DFT results

Task: estimate the r2SCAN+rVV10 with HSE06 band edges result for Cu₂ZnSiS₄ (110) [Pmn2₁]/SnTe (100) [Fm-3m].
Answer: ΔE_v (Cu₂ZnSiS₄ relative to SnTe) -0.922 eV and ΔE_c (Cu₂ZnSiS₄ relative to SnTe) 1.52 eV

Task: estimate the r2SCAN+rVV10 result for TaAs (001) [I4₁md] covered by V₃Si (100) [Pm-3n].
Answer: shortest interfacial contact distance 2.52 Å and work function difference (V₃Si minus TaAs) -0.574 eV

Task: estimate the r2SCAN+rVV10 with HSE06 band edges result for AgAlSe₂ (103) [I-42d] contacted by WB₂ (0001) [P6₃/mmc] (remark: this method failed a lab check: a barrier's change between two metals on one substrate).
Answer: E_c − E_F at the interface 0.875 eV and E_F − E_v at the interface 1.44 eV

Q: What does r2SCAN+rVV10 give for AlN (10-10) [P6₃mc] covered by Nb (110) [Im-3m]?
A: The shortest interfacial contact distance is 2.13 Å and the dipole-induced potential shift at the interface is 0.944 eV.

Task: estimate the r2SCAN+rVV10 result for BiOCl (001) [P4/nmm] covered by Ni₃Si (100) [Pm-3m].
Answer: shortest interfacial contact distance 2.31 Å and dipole-induced potential shift at the interface 0.471 eV

Task: estimate the r2SCAN+rVV10 result for Al₂O₃ (01-12) [R-3c] covered by KAlF₄ (001) [P4/mbm].
Answer: work of interfacial separation 0.436 J m-2, shortest interfacial contact distance 2.44 Å and dipole-induced potential shift at the interface -2.29 eV

Task: estimate the DFT (r2SCAN) result for Sc6N5 in C2/m.
Answer: E_form -2.00 eV atom⁻¹

Task: estimate the r2SCAN+rVV10 with HSE06 band edges result for a vertical SnO/Mo₀.₂₅W₀.₇₅Se₂ heterostructure of monolayers.
Answer: ΔE_c (SnO relative to Mo₀.₂₅W₀.₇₅Se₂) 1.40 eV

Q: What does r2SCAN+rVV10 give for Rb₂HgO₂ (001) [I4/mmm] covered by LiC (011) [Immm]?
A: The work of interfacial separation is 0.408 J m-2, the shortest interfacial contact distance is 1.82 Å and the dipole-induced potential shift at the interface is 2.21 eV.

Task: estimate the r2SCAN+rVV10 with HSE06 band edges result for P6322 Ni3N(11-21) on P41212 TeO2(100) (remark: this method failed a lab check: a barrier's change between two metals on one substrate).
Answer: E_c − E_F at the interface 1.71 eV and E_F − E_v at the interface 2.41 eV

Task: estimate the DFT (r2SCAN) result for CuIn₃Sb₂Te₂ in P-4m2.
Answer: shear modulus 22 GPa and Young's modulus of elasticity 56 GPa

Task: estimate the r2SCAN+rVV10 result for ordered InSb₀.₅P₀.₅ in I-42d.
Answer: mass per unit volume 5.35 g/cm³, formation energy with respect to competing phases 22 meV/atom and cohesive energy E_c 3.16 eV atom⁻¹

Task: estimate the r2SCAN+rVV10 with HSE06 band edges result for Pm-3m TmAu(110) on P21/c As2Se3(010) (remark: this method failed a lab check: a barrier's change between two metals on one substrate; 4f levels left out).
Answer: E_c − E_F at the interface 1.16 eV and E_F − E_v at the interface 0.807 eV

Q: What does r2SCAN+rVV10 give for Ba2Ti6O11N2 in Cm?
A: The work of adhesion to Ag(111) (r2SCAN+rVV10) is 0.56 J m-2 and the ratio of work of adhesion to work of cohesion for the interface with Ag(111) (DFT, r2SCAN+rVV10) is 0.24.

Q: What does DFT (r2SCAN) give for Ru on AlGaSb₂ (001)?
A: The interface energy is 1.09 J m-2.

Task: estimate the r2SCAN+rVV10 with HSE06 band edges result for Ta₂O₅ (100) [C2/c]/BaSb₂O₆ (10-11) [P-31m].
Answer: ΔE_v (Ta₂O₅ relative to BaSb₂O₆) 0.541 eV and ΔE_c (Ta₂O₅ relative to BaSb₂O₆) 0.363 eV

Task: estimate the r2SCAN+rVV10 result for AuZn (100) [Pm-3m] covered by Li (100) [Im-3m].
Answer: work of interfacial separation 2.40 J m-2, shortest interfacial contact distance 2.55 Å and work function difference (Li minus AuZn) -1.94 eV

Task: estimate the r2SCAN+rVV10 with HSE06 band edges result for monolayer phosphorene on Os(0001) (remark: the sheet didn't stay whole; this method failed a lab check: a barrier's change between two contacts, against spectra).
Answer: E_c − E_F at the interface 0.427 eV and E_F − E_v at the interface 1.09 eV

Q: What does r2SCAN+rVV10 give for CuMnAs (001) [P4/nmm] covered by Al (100) [Fm-3m]?
A: The work of interfacial separation is 3.31 J m-2, the shortest interfacial contact distance is 2.41 Å and the work function difference (Al minus CuMnAs) is -0.297 eV.

Task: estimate the r2SCAN+rVV10 with HSE06 band edges result for Fe₂O₃ (01-12) [R-3c] contacted by Nb (100) [Im-3m] (remark: this method failed a lab check: a barrier's change between two metals on one substrate).
Answer: E_c − E_F at the interface 1.03 eV and E_F − E_v at the interface 2.41 eV

Q: What does r2SCAN+rVV10 give for La₂O₂S (01-11) [P-3m1] covered by Ca (100) [Fm-3m]?
A: The shortest interfacial contact distance is 2.24 Å and the dipole-induced potential shift at the interface is 0.714 eV.

Task: estimate the DFT (r2SCAN) result for Pt₂Ge on AlGaAs₂ (001).
Answer: interface energy 0.228 J m-2

Q: What does r2SCAN+rVV10 give for Pm-3m TmMg(100) on Fm-3m TiC(100)?
A: The work of interfacial separation is 2.39 J m-2, the shortest interfacial contact distance is 2.33 Å and the work function difference (TmMg minus TiC) is -1.50 eV.

Q: What does a dielectric-dependent hybrid + spin-orbit coupling give for the Ba₀.₅Pb₀.₅HfO₃–PbSnO₃ heterointerface, pseudomorphic on PbSnO₃(001)?
A: The ΔE_v (Ba₀.₅Pb₀.₅HfO₃ relative to PbSnO₃) is -0.116 eV, the computed band gap of Ba₀.₅Pb₀.₅HfO₃ is 4.04 eV and the computed band gap of PbSnO₃ is 3.00 eV.